Computed values

Crystal & Space group & Functional & Lattice parameter a [Å] & b-axis length [Å] & Unit-cell parameter c [Å] & ρ [g/cm³] & Average nearest-neighbor distance [Å] & Closest atom–atom distance [Å] \\
\hline
ScHf$_{2}$NiCu$_{2}$Al$_{3}$ & #38 & r²SCAN & 3.965 & 11.17 & 6.489 & 7.726 & 2.549 & 2.482 \\